* complex formation in water (C2H4NO2⁻ + [Sc(H2O)7]³⁺ ⇌ [Sc(C2H5NO2)(OH)(H2O)4]²⁺ + 2 H2O), ligand, in any protonation state: glycinate: PBE0-D3(BJ)/SMD//B3LYP-D4 with 12 explicit outer waters (remark: the same calculation in ωB97M-V/SMD missed its lab check; the method's mean absolute error on like measurements is 2.2 log units) decadic logarithm of the complexation constant at 25 °C 8.6
* gas-phase DEA reaction NiHI + e⁻ → NiH⁻ + I: PBE0-D3(BJ)//ωB97X-D3(BJ) (remark: not checked against measurements; a ground state's spin is unsure) minimum energy thermochemically required for the reaction at 0 K 1.87 eV
* gas-phase reaction Rh(C5Me5)(cod) + NH3 → Rh(NH2)(cod) + C5Me5H, cod: 1,5-cyclooctadiene: ωB97M-V//PBE0-D3(BJ) (remark: not checked against measurements) molar enthalpy of reaction, Δ_rH_m, at 298 K 224.6 kJ/mol, reaction free energy at 298 K and 1 bar 209 kJ/mol, reaction free energy at 500 K and 1 bar 197 kJ/mol, reaction free energy at 700 K and 1 bar 185 kJ/mol
* gaseous Ta(OMe)2, name: dimethoxotantalum: ωB97M-V without VV10//ωB97X-D3(BJ) (remark: a ground state's spin is unsure) dipole moment 0.04 D